Relaxed structures from a DFT study of P on Si's site next to interstitial C in SiC (P63mc)

They can include metastable forms and reference structures, such as a clean host or a free molecule. Learned potentials proposed many of the starting structures, and made any amorphous part.

A periodic cell (C201PSi199, charge +1, net moment 2 μB), relaxed in r2SCAN:
401
Lattice="15.3893 0 0 -7.6947 13.3275 0 0 0 20.1545" pbc="T T T"
Si 3.077 0.001 -0.001
Si 6.155 0.003 0.001
Si 9.233 0.003 0.001
Si 12.311 0.001 -0.001
Si 4.617 2.668 -0.001
Si 7.694 2.668 0.003
Si 10.771 2.668 -0.001
Si 6.156 5.334 -0.001
Si 9.232 5.334 -0.001
Si 7.694 7.998 -0.001
Si -6.157 10.662 0
Si 6.156 10.662 0
C -0.001 0.002 1.886
C 3.076 0.006 1.89
C 6.154 0.007 1.891
C 9.234 0.007 1.891
C 12.313 0.006 1.89
C -1.54 2.67 1.88
C 1.539 2.67 1.88
C 4.616 2.672 1.89
C 7.694 2.671 1.893
C 10.772 2.672 1.889
C -3.082 5.339 1.879
C -0.001 5.343 1.875
C 3.081 5.339 1.879
C 6.155 5.337 1.889
C 9.233 5.337 1.889
C -4.618 8.003 1.886
C -1.545 8.009 1.874
C 1.544 8.009 1.874
C 4.617 8.003 1.886
C 7.694 8.001 1.889
C -6.157 10.666 1.89
C -3.081 10.67 1.887
C -0.001 10.671 1.884
C 3.08 10.67 1.887
C 6.156 10.666 1.89
Si -0.001 1.779 2.499
Si 3.078 1.783 2.511
Si 6.155 1.784 2.521
Si 9.233 1.784 2.521
Si 12.31 1.783 2.511
Si 4.617 4.449 2.514
Si 7.694 4.449 2.519
Si 10.771 4.449 2.514
Si -1.544 4.451 2.49
Si 1.543 4.451 2.49
Si -3.079 7.116 2.509
Si -0.001 7.133 2.484
Si 3.078 7.116 2.509
Si 6.155 7.114 2.517
Si 9.233 7.114 2.517
Si -4.618 9.779 2.517
Si -1.541 9.786 2.509
Si 1.54 9.786 2.509
Si 4.617 9.779 2.517
Si 7.694 9.778 2.519
Si -6.157 12.443 2.517
Si -3.079 12.447 2.517
Si -0.001 12.448 2.518
Si 3.078 12.447 2.517
Si 6.156 12.443 2.517
C -0.001 1.781 4.398
C 3.074 1.788 4.414
C 6.152 1.789 4.42
C 9.236 1.789 4.42
C 12.314 1.788 4.413
C -1.541 4.457 4.384
C 1.54 4.457 4.384
C 4.615 4.451 4.413
C 7.694 4.451 4.416
C 10.774 4.451 4.413
C -3.077 7.118 4.408
C 3.076 7.118 4.408
C 6.154 7.115 4.414
C 9.234 7.115 4.414
C -0.001 7.152 4.369
C -4.617 9.782 4.414
C -1.541 9.794 4.405
C 1.54 9.794 4.405
C 4.616 9.782 4.414
C 7.694 9.779 4.416
C -6.158 12.446 4.417
C 6.157 12.446 4.417
C -3.082 12.453 4.415
C -0.001 12.454 4.414
C 3.081 12.453 4.415
Si -0.001 5.384 4.924
Si -0.001 0.004 5.035
Si 3.074 0.009 5.036
Si 6.154 0.011 5.038
Si 9.235 0.011 5.038
Si 12.314 0.009 5.036
Si -1.536 2.677 4.987
Si 1.535 2.677 4.987
Si 4.613 2.677 5.039
Si 7.694 2.675 5.039
Si 10.775 2.677 5.039
Si -3.08 5.342 5.025
Si 3.078 5.342 5.025
Si 6.155 5.339 5.036
Si 9.233 5.339 5.036
Si -4.618 8.005 5.034
Si -1.541 8.021 5.015
Si 1.54 8.021 5.015
Si 4.617 8.005 5.034
Si 7.694 8.002 5.037
Si -6.157 10.667 5.037
Si -3.08 10.676 5.032
Si -0.001 10.678 5.031
Si 3.079 10.676 5.032
Si 6.156 10.667 5.037
C 0 5.392 6.787
C -0.001 0.006 6.936
C 3.066 0.025 6.927
C 6.152 0.013 6.928
C 9.237 0.013 6.928
C 12.322 0.025 6.927
C -1.481 2.714 6.906
C 1.48 2.714 6.906
C 4.592 2.676 6.934
C 7.694 2.673 6.931
C 10.796 2.676 6.934
C -3.074 5.339 6.924
C 3.073 5.339 6.924
C 6.153 5.335 6.927
C 9.236 5.335 6.927
C -4.615 8.002 6.925
C -1.537 8.022 6.905
C 1.536 8.022 6.905
C 4.614 8.002 6.925
C 7.694 7.999 6.927
C -6.156 10.667 6.928
C -3.08 10.68 6.921
C -0.001 10.68 6.921
C 3.079 10.679 6.921
C 6.155 10.667 6.928
P -0.001 3.688 7.326
Si -1.558 6.26 7.529
Si 1.557 6.26 7.528
Si 0 8.909 7.549
Si 1.523 0.89 7.575
Si 4.612 0.896 7.563
Si 7.694 0.896 7.56
Si 10.776 0.896 7.563
Si 13.865 0.89 7.575
Si 3.059 3.573 7.574
Si 6.149 3.56 7.561
Si 9.239 3.56 7.561
Si 12.33 3.573 7.574
Si 4.618 6.227 7.558
Si 7.694 6.222 7.559
Si 10.77 6.227 7.558
Si -3.083 8.903 7.551
Si 3.082 8.903 7.551
Si 6.155 8.886 7.558
Si 9.233 8.886 7.558
Si 7.694 11.545 7.563
Si -4.621 11.559 7.559
Si -1.541 11.564 7.557
Si 1.54 11.564 7.557
Si 4.62 11.559 7.559
C -0.001 4.057 8.987
C -1.577 6.304 9.427
C 1.576 6.304 9.427
C -3.089 8.903 9.446
C 0 8.907 9.447
C 3.088 8.903 9.446
C 1.58 0.79 9.464
C 13.809 0.79 9.464
C 4.619 0.883 9.459
C 7.694 0.89 9.456
C 10.77 0.883 9.459
C 3.046 3.533 9.475
C 12.343 3.533 9.475
C 6.151 3.551 9.456
C 9.237 3.551 9.456
C 4.609 6.209 9.452
C 7.694 6.212 9.454
C 10.779 6.209 9.452
C 6.154 8.872 9.453
C 9.234 8.872 9.453
C -4.607 11.523 9.454
C 4.606 11.523 9.454
C 7.694 11.522 9.457
C -1.54 11.556 9.453
C 1.539 11.556 9.453
C 0 2.991 9.831
Si -0.001 5.551 10.027
Si 6.16 0 10.083
Si 9.228 0 10.083
Si 4.622 2.657 10.089
Si 7.694 2.663 10.081
Si 10.766 2.657 10.089
Si -3.066 5.333 10.081
Si 3.065 5.333 10.081
Si 6.153 5.328 10.08
Si 9.235 5.328 10.08
Si -4.614 7.992 10.076
Si -1.557 8.05 10.073
Si 1.556 8.05 10.073
Si 4.613 7.992 10.076
Si 7.694 7.988 10.078
Si 6.151 10.643 10.081
Si 9.238 10.643 10.081
Si -3.074 10.66 10.079
Si 0 10.676 10.077
Si 3.073 10.66 10.079
Si -4.582 13.272 10.09
Si 4.581 13.272 10.089
Si 7.694 13.282 10.091
Si 1.67 2.48 10.219
Si 13.718 2.48 10.219
C 0 5.303 11.907
C 4.622 2.655 11.977
C 7.694 2.662 11.968
C 10.767 2.655 11.977
C -3.075 5.324 11.963
C 3.074 5.324 11.963
C 6.154 5.325 11.967
C 9.234 5.325 11.967
C -1.538 7.995 11.961
C 1.537 7.995 11.961
C 4.614 7.989 11.964
C 7.694 7.989 11.966
C 10.775 7.989 11.964
C -3.073 10.652 11.968
C 0 10.66 11.967
C 3.072 10.652 11.968
C 6.153 10.651 11.968
C 9.236 10.651 11.968
C -4.603 13.307 11.981
C -1.537 13.322 11.972
C 1.536 13.322 11.972
C 4.603 13.307 11.981
C 7.694 13.311 11.976
C 1.585 2.612 12.064
C 13.803 2.612 12.064
Si 0 1.746 12.639
Si 6.162 1.771 12.605
Si 9.226 1.771 12.605
Si -1.547 4.423 12.589
Si 1.546 4.423 12.589
Si 4.618 4.435 12.601
Si 7.694 4.438 12.6
Si 10.77 4.435 12.601
Si -3.077 7.103 12.595
Si 0 7.1 12.585
Si 3.076 7.103 12.595
Si 6.154 7.102 12.598
Si 9.234 7.102 12.598
Si -4.613 9.765 12.599
Si -1.536 9.769 12.601
Si 1.535 9.769 12.601
Si 4.613 9.765 12.599
Si 7.694 9.764 12.6
Si -6.149 12.424 12.608
Si -3.068 12.423 12.609
Si 0 12.434 12.603
Si 3.067 12.423 12.609
Si 6.148 12.424 12.608
Si 3.117 1.743 12.656
Si 12.272 1.742 12.656
C 0 1.761 14.518
C 3.095 1.759 14.531
C 6.159 1.772 14.499
C 9.229 1.772 14.499
C 12.293 1.759 14.531
C -1.536 4.434 14.486
C 1.535 4.434 14.486
C 4.615 4.435 14.494
C 7.694 4.438 14.494
C 10.773 4.435 14.494
C -3.078 7.101 14.488
C 0 7.095 14.479
C 3.077 7.101 14.488
C 6.155 7.103 14.492
C 9.234 7.103 14.492
C -4.615 9.767 14.493
C -1.537 9.766 14.494
C 1.536 9.766 14.494
C 4.614 9.767 14.493
C 7.694 9.768 14.494
C -6.153 12.431 14.501
C -3.073 12.429 14.501
C -0.001 12.433 14.497
C 3.072 12.429 14.501
C 6.152 12.431 14.501
Si 1.543 2.655 15.123
Si 4.626 2.66 15.132
Si 7.694 2.662 15.122
Si 10.762 2.66 15.132
Si 13.845 2.655 15.123
Si 0 5.321 15.113
Si 3.076 5.325 15.113
Si 6.155 5.327 15.117
Si 9.233 5.327 15.117
Si 12.312 5.325 15.113
Si -1.539 7.989 15.111
Si 1.538 7.989 15.111
Si 4.616 7.991 15.115
Si 7.694 7.991 15.116
Si 10.773 7.991 15.115
Si -3.076 10.654 15.12
Si -0.001 10.657 15.119
Si 3.075 10.653 15.12
Si 6.154 10.654 15.119
Si 9.234 10.654 15.119
Si -4.61 13.312 15.134
Si -1.537 13.322 15.123
Si 1.536 13.322 15.123
Si 4.609 13.312 15.134
Si 7.694 13.313 15.13
C 1.54 2.663 17.009
C 4.621 2.665 17.015
C 7.694 2.665 17.01
C 10.767 2.665 17.015
C 13.848 2.663 17.009
C -0.001 5.327 17
C 3.077 5.328 17.001
C 6.156 5.328 17.005
C 9.233 5.328 17.005
C 12.311 5.328 17.001
C -1.538 7.993 16.999
C 1.537 7.993 16.999
C 4.616 7.993 17.002
C 7.694 7.993 17.005
C 10.772 7.993 17.002
C -3.078 10.658 17.007
C -0.001 10.661 17.006
C 3.077 10.658 17.007
C 6.155 10.657 17.007
C 9.234 10.657 17.007
C -4.616 13.32 17.017
C -1.539 13.326 17.01
C 1.538 13.326 17.01
C 4.615 13.32 17.017
C 7.694 13.32 17.013
Si 1.539 0.884 17.638
Si 4.618 0.886 17.641
Si 7.694 0.888 17.64
Si 10.77 0.886 17.641
Si 13.849 0.884 17.638
Si -0.001 3.551 17.633
Si 3.079 3.553 17.636
Si 6.157 3.554 17.641
Si 9.231 3.554 17.641
Si 12.309 3.553 17.636
Si -1.54 6.217 17.629
Si 1.539 6.217 17.629
Si 4.617 6.218 17.632
Si 7.694 6.218 17.635
Si 10.771 6.218 17.632
Si -3.078 8.882 17.631
Si -0.001 8.884 17.63
Si 3.077 8.882 17.631
Si 6.155 8.881 17.635
Si 9.233 8.881 17.635
Si -4.617 11.545 17.641
Si -1.539 11.549 17.637
Si 1.538 11.549 17.637
Si 4.616 11.545 17.641
Si 7.694 11.544 17.639
C 1.538 0.889 19.531
C 4.616 0.89 19.535
C 7.694 0.891 19.535
C 10.772 0.89 19.535
C 13.85 0.889 19.531
C -0.001 3.556 19.527
C 3.078 3.556 19.53
C 6.156 3.556 19.535
C 9.232 3.556 19.535
C 12.31 3.556 19.53
C -1.541 6.223 19.523
C 1.54 6.223 19.523
C 4.618 6.222 19.527
C 7.694 6.221 19.531
C 10.77 6.222 19.527
C -3.081 8.888 19.525
C -0.001 8.888 19.525
C 3.079 8.888 19.525
C 6.156 8.886 19.531
C 9.232 8.886 19.531
C 7.694 11.549 19.533
C -4.618 11.551 19.534
C -1.54 11.553 19.532
C 1.539 11.553 19.532
C 4.617 11.551 19.534
Si -1.54 2.667 20.145
Si 1.539 2.667 20.145
Si -3.081 5.335 20.145
Si -0.001 5.336 20.14
Si 3.08 5.335 20.145
Si -4.618 7.999 20.15
Si -1.542 8.002 20.142
Si 1.541 8.002 20.142
Si 4.617 7.999 20.15
Si -0.001 10.666 20.15
Si -0.001 -0.001 20.15
Si -3.079 10.664 20.152
Si 3.078 10.664 20.152

A periodic cell (C201PSi199, net moment 1 μB), relaxed in r2SCAN:
401
Lattice="15.3893 0 0 -7.6947 13.3275 0 0 0 20.1545" pbc="T T T"
Si -0.001 0.006 -0.001
Si 3.078 0.006 -0.001
Si 6.157 0.005 0.001
Si 9.233 0.002 0
Si 12.309 0.005 0.001
Si -1.541 2.67 0.002
Si 1.539 2.67 0.002
Si 4.618 2.67 0.002
Si 7.695 2.67 -0.002
Si 10.771 2.67 -0.002
Si -0.001 5.335 0
Si 3.079 5.335 0
Si 1.539 7.999 -0.001
Si 0 10.664 0
Si 3.077 10.664 0
C -0.002 0.011 1.888
C 3.079 0.011 1.888
C 6.159 0.01 1.893
C 9.233 0.003 1.891
C 12.308 0.01 1.893
C -1.544 2.673 1.894
C 1.539 2.673 1.893
C 4.621 2.673 1.894
C 7.698 2.672 1.891
C 10.769 2.672 1.891
C -3.081 5.339 1.889
C -0.002 5.337 1.89
C 3.079 5.337 1.89
C 6.158 5.339 1.889
C 9.233 5.347 1.889
C -4.61 8.016 1.87
C -1.54 8.003 1.886
C 1.539 8.001 1.889
C 4.617 8.003 1.886
C 7.688 8.016 1.87
C -6.156 10.677 1.879
C -3.074 10.675 1.883
C 0 10.667 1.89
C 3.077 10.667 1.89
C 6.151 10.675 1.883
Si -0.003 1.788 2.522
Si 3.08 1.788 2.522
Si 6.16 1.786 2.525
Si 9.233 1.779 2.517
Si 12.306 1.786 2.525
Si -1.542 4.451 2.521
Si 1.539 4.451 2.52
Si 4.619 4.451 2.521
Si 7.696 4.45 2.516
Si 10.771 4.45 2.516
Si -3.081 7.119 2.513
Si -0.002 7.114 2.519
Si 3.079 7.114 2.519
Si 6.158 7.119 2.513
Si 9.233 7.146 2.487
Si -4.616 9.793 2.506
Si -1.54 9.78 2.517
Si 1.539 9.777 2.52
Si 4.618 9.78 2.517
Si 7.693 9.793 2.506
Si 0 12.442 2.521
Si 3.077 12.442 2.521
Si -6.156 12.453 2.516
Si -3.077 12.45 2.516
Si 6.154 12.45 2.516
C -0.006 1.794 4.42
C 3.083 1.794 4.42
C 6.169 1.789 4.431
C 9.233 1.769 4.418
C 12.298 1.789 4.431
C 7.704 4.449 4.422
C 10.762 4.449 4.422
C -1.547 4.453 4.417
C 1.539 4.453 4.416
C 4.624 4.453 4.417
C -3.085 7.121 4.411
C -0.003 7.115 4.415
C 3.08 7.115 4.415
C 6.162 7.121 4.411
C 9.233 7.178 4.358
C -4.615 9.81 4.397
C -1.542 9.781 4.414
C 1.539 9.776 4.417
C 4.619 9.781 4.414
C 7.692 9.81 4.397
C -0.001 12.439 4.419
C 3.078 12.439 4.419
C -6.156 12.464 4.411
C -3.076 12.457 4.411
C 6.154 12.457 4.411
Si -0.002 0.017 5.038
Si 3.08 0.017 5.038
Si 6.157 0.003 5.039
Si 12.31 0.003 5.039
Si 1.539 2.678 5.041
Si 4.626 2.679 5.045
Si 7.717 2.667 5.039
Si 10.749 2.667 5.039
Si 13.84 2.679 5.045
Si -0.004 5.338 5.038
Si 3.081 5.338 5.038
Si 6.164 5.343 5.037
Si 12.303 5.343 5.037
Si 9.233 5.412 4.956
Si -4.614 8.042 5.019
Si -1.543 8.004 5.038
Si 1.539 7.998 5.039
Si 4.62 8.004 5.038
Si 7.691 8.042 5.019
Si -6.156 10.69 5.03
Si -3.076 10.683 5.034
Si -0.002 10.66 5.041
Si 3.079 10.66 5.041
Si 6.153 10.683 5.034
Si 1.539 13.315 5.045
C 9.233 5.764 6.753
C -0.003 0.021 6.928
C 3.081 0.021 6.928
C 1.539 2.676 6.93
C 4.647 2.676 6.936
C 13.82 2.676 6.936
C -0.007 5.333 6.927
C 3.084 5.333 6.927
C 6.184 5.34 6.923
C 12.282 5.34 6.923
C -1.542 8 6.927
C 1.539 7.991 6.928
C 4.619 8 6.927
C -4.58 8.115 6.902
C 7.658 8.115 6.902
C -0.004 10.65 6.931
C 3.081 10.65 6.931
C -6.156 10.703 6.919
C -3.07 10.696 6.921
C 6.147 10.696 6.921
C -1.551 13.31 6.926
C 1.539 13.288 6.941
C 4.628 13.31 6.926
C 7.723 2.579 6.961
C 10.744 2.579 6.961
Si 7.641 6.372 7.541
Si 10.826 6.372 7.541
Si 7.674 0.798 7.582
Si 10.793 0.798 7.582
Si 1.539 0.9 7.56
Si 4.621 0.893 7.565
Si 13.845 0.893 7.565
Si -0.011 3.558 7.562
Si 3.088 3.558 7.562
Si 6.19 3.565 7.588
Si 12.277 3.565 7.588
Si -1.547 6.221 7.559
Si 1.539 6.216 7.56
Si 4.624 6.221 7.559
Si -3.058 8.936 7.556
Si -0.001 8.874 7.56
Si 3.078 8.874 7.56
Si 6.135 8.936 7.556
Si 9.233 8.935 7.55
Si -1.541 11.544 7.563
Si 1.539 11.516 7.567
Si 4.618 11.544 7.563
Si -4.613 11.572 7.557
Si 7.691 11.572 7.557
P 9.233 3.171 7.743
C 9.233 4.835 7.801
C 7.656 6.27 9.427
C 10.811 6.27 9.427
C 9.233 8.897 9.448
C 7.67 0.813 9.47
C 10.796 0.813 9.47
C 1.539 0.889 9.456
C 4.619 0.882 9.46
C 13.848 0.882 9.46
C -0.005 3.549 9.456
C 3.083 3.549 9.456
C 6.18 3.539 9.474
C 12.286 3.539 9.474
C -1.54 6.209 9.452
C 1.539 6.209 9.454
C 4.617 6.209 9.452
C -3.074 8.894 9.451
C -0.001 8.87 9.455
C 3.078 8.87 9.455
C 6.152 8.894 9.451
C -1.545 11.527 9.458
C 1.539 11.519 9.46
C 4.623 11.527 9.458
C -4.616 11.554 9.454
C 7.693 11.554 9.454
C 9.233 3.258 9.564
Si 9.233 5.241 9.755
Si 0.002 -0.001 10.081
Si 3.076 -0.001 10.081
Si 1.539 2.663 10.079
Si 4.62 2.66 10.084
Si 13.846 2.66 10.084
Si -0.003 5.326 10.078
Si 3.08 5.327 10.078
Si 6.169 5.337 10.075
Si 12.298 5.337 10.075
Si -4.616 8.008 10.081
Si -1.545 7.989 10.076
Si 1.539 7.985 10.079
Si 4.622 7.989 10.076
Si 7.693 8.008 10.081
Si -0.005 10.642 10.083
Si 3.082 10.642 10.083
Si -6.156 10.666 10.076
Si -3.083 10.655 10.082
Si 6.16 10.655 10.082
Si -1.558 13.288 10.093
Si 1.539 13.286 10.094
Si 4.636 13.288 10.093
Si 7.653 2.559 10.151
Si 10.813 2.559 10.151
C 9.233 5.293 11.868
C 7.678 2.63 12.008
C 10.788 2.63 12.008
C 1.539 2.662 11.968
C 4.616 2.657 11.972
C 13.85 2.657 11.972
C -0.002 5.324 11.967
C 3.079 5.324 11.967
C 6.16 5.324 11.96
C 12.306 5.324 11.96
C -1.542 7.988 11.965
C 1.539 7.988 11.967
C 4.619 7.988 11.965
C 7.697 7.993 11.964
C 10.77 7.993 11.964
C -0.003 10.649 11.971
C 3.08 10.649 11.971
C -6.156 10.66 11.966
C -3.083 10.654 11.971
C 6.161 10.654 11.971
C -7.694 13.324 11.97
C -4.618 13.324 11.97
C -1.548 13.31 11.98
C 1.539 13.308 11.978
C 4.625 13.31 11.98
Si 9.233 7.062 12.548
Si 0.002 1.773 12.6
Si 3.076 1.773 12.6
Si 6.142 1.758 12.622
Si 9.233 1.755 12.617
Si 12.325 1.758 12.622
Si -1.545 4.438 12.595
Si 1.539 4.439 12.598
Si 4.623 4.438 12.595
Si 7.715 4.437 12.566
Si 10.752 4.437 12.566
Si -3.085 7.1 12.591
Si -0.003 7.101 12.596
Si 3.08 7.101 12.596
Si 6.162 7.1 12.591
Si -4.623 9.763 12.598
Si -1.544 9.763 12.598
Si 1.539 9.763 12.6
Si 4.621 9.763 12.598
Si 7.7 9.763 12.598
Si -6.156 12.434 12.599
Si -3.085 12.427 12.606
Si -0.005 12.424 12.606
Si 3.082 12.424 12.606
Si 6.162 12.427 12.606
C 0.001 1.774 14.496
C 3.076 1.774 14.496
C 6.148 1.767 14.509
C 9.233 1.765 14.505
C 12.318 1.767 14.509
C -1.541 4.437 14.492
C 1.539 4.439 14.493
C 4.618 4.437 14.492
C 7.697 4.435 14.479
C 10.77 4.435 14.479
C -3.079 7.102 14.487
C -0.001 7.103 14.492
C 3.078 7.103 14.492
C 6.156 7.102 14.487
C 9.233 7.092 14.467
C -4.62 9.768 14.493
C -1.541 9.768 14.494
C 1.539 9.768 14.495
C 4.618 9.768 14.494
C 7.697 9.768 14.493
C -6.156 12.436 14.495
C -3.082 12.433 14.499
C -0.002 12.432 14.5
C 3.079 12.432 14.5
C 6.159 12.433 14.499
Si -1.537 2.663 15.121
Si 1.539 2.664 15.118
Si 4.614 2.663 15.121
Si 7.693 2.663 15.114
Si 10.773 2.663 15.114
Si -0.002 5.327 15.115
Si 3.079 5.327 15.115
Si 6.161 5.324 15.107
Si 9.233 5.323 15.102
Si 12.305 5.324 15.107
Si -1.542 7.99 15.113
Si 1.539 7.991 15.115
Si 4.619 7.99 15.113
Si 7.7 7.986 15.102
Si 10.766 7.986 15.102
Si -3.081 10.655 15.116
Si -0.002 10.655 15.118
Si 3.079 10.655 15.118
Si 6.159 10.655 15.116
Si 9.233 10.658 15.115
Si -7.693 13.325 15.119
Si -4.619 13.325 15.119
Si -1.543 13.319 15.124
Si 1.539 13.319 15.123
Si 4.62 13.319 15.124
C 0 0.001 17.007
C 3.077 0.001 17.007
C -1.538 2.666 17.01
C 1.539 2.666 17.008
C 4.615 2.666 17.01
C 7.694 2.665 17.006
C 10.772 2.665 17.006
C -0.001 5.33 17.005
C 3.078 5.33 17.005
C 6.157 5.329 17
C 9.233 5.329 16.998
C 12.31 5.329 17
C -1.54 7.994 17.002
C 1.539 7.994 17.005
C 4.617 7.994 17.002
C 7.696 7.994 16.996
C 10.771 7.994 16.996
C -6.156 10.663 17.004
C -3.078 10.661 17.005
C 0 10.659 17.007
C 3.078 10.659 17.007
C 6.155 10.661 17.005
C -1.54 13.325 17.011
C 1.539 13.324 17.011
C 4.617 13.325 17.011
Si 1.539 0.89 17.637
Si 4.617 0.889 17.638
Si 7.695 0.888 17.637
Si 10.772 0.888 17.637
Si 13.85 0.889 17.638
Si 0 3.555 17.638
Si 3.078 3.555 17.638
Si 6.156 3.555 17.635
Si 9.233 3.555 17.632
Si 12.31 3.555 17.635
Si -1.541 6.218 17.632
Si 1.539 6.218 17.635
Si 4.619 6.218 17.632
Si 7.696 6.218 17.628
Si 10.771 6.218 17.628
Si -3.079 8.884 17.628
Si -0.001 8.883 17.634
Si 3.078 8.883 17.634
Si 6.156 8.884 17.628
Si 9.233 8.885 17.627
Si -1.539 11.549 17.637
Si 1.539 11.548 17.638
Si 4.616 11.549 17.637
Si -4.617 11.551 17.634
Si 7.694 11.551 17.634
C 1.539 0.893 19.533
C 4.618 0.893 19.534
C 7.696 0.892 19.533
C 10.771 0.892 19.533
C 13.849 0.893 19.534
C -0.001 3.557 19.535
C 3.078 3.557 19.535
C 6.157 3.558 19.532
C 9.233 3.559 19.531
C 12.31 3.558 19.532
C -1.54 6.222 19.53
C 1.539 6.221 19.532
C 4.617 6.222 19.53
C 7.694 6.225 19.526
C 10.772 6.225 19.526
C -3.075 8.891 19.523
C 0 8.887 19.531
C 3.077 8.887 19.531
C 6.153 8.891 19.523
C 9.233 8.891 19.522
C -4.616 11.557 19.529
C -1.537 11.555 19.532
C 1.539 11.552 19.533
C 4.614 11.555 19.532
C 7.693 11.557 19.529
Si 9.233 5.338 20.149
Si -4.614 8.006 20.14
Si 7.691 8.006 20.14
Si -6.156 10.669 20.146
Si -3.076 10.668 20.149
Si 6.154 10.668 20.149
Si -3.08 5.336 20.151
Si 6.157 5.336 20.151
Si -1.54 8 20.15
Si 4.617 8 20.15
